Simulation summary

Heusler Co2MnSi (space group Fm-3m) by DFT-PBEsol → N(E) within ~0.2 eV of EF 0.302 states/eV per atom, average band velocity magnitude at EF 5.132 10⁵ m/s, spin polarization ratio near the Fermi energy 97.58 %, largest local magnetic moment (spin contribution) 2.932 μ_B [experiment: ordered moment 3.57 μB (Heusler, for Mn)]
SnGaTi4 (space group P-6m2) by DFT (LDA) → N(E) within ~0.2 eV of EF 0.987 states/eV per atom
Ga5CoY (space group P4/mmm), +0.75% biaxial strain in the (001) plane by DFT (r2SCAN) → N(E) within ~0.2 eV of EF 0.255 states/eV per atom, ΔE vs. the undeformed cell 0.948 meV/atom, average in-plane stress (tensile positive) 1.399 GPa
Ni2Pt2Pd3Fe3 (space group Pm) by DFT-PBEsol → N(E) within ~0.2 eV of EF 0.959 states/eV per atom, spin polarization ratio near the Fermi energy -55.89 %, largest local magnetic moment (spin contribution) 2.955 μ_B
ZnCs2Cl3F2 (space group Amm2), +0.5% uniaxial strain along [010] by DFT-PBEsol → N(E) within ~0.2 eV of EF 0.908 states/eV per atom, ΔE vs. the undeformed cell 0.009 meV/atom, uniaxial tensile stress (negative in compression) 0.068 GPa
stannite SnCoAg2S4 by DFT (LDA) → N(E) within ~0.2 eV of EF 0.513 states/eV per atom, spin polarization ratio near the Fermi energy -80.69 %, largest local magnetic moment (spin contribution) 2.064 μ_B
SnZr2P (space group P63/mmc) by N12 → N(E) within ~0.2 eV of EF 0.616 states/eV per atom
B2 lanthanum arsenide by hybrid DFT (HSE06) → N(E) within ~0.2 eV of EF 0.226 states/eV per atom, average band velocity magnitude at EF 5.282 10⁵ m/s